Computed values

* Ga2 N1 P1 (space group R3m), N_i^{0} defect, 28-atom cell: PBEsol (remark: doubtful) DOS within ~0.4 eV of E_F 0.169 states/eV per atom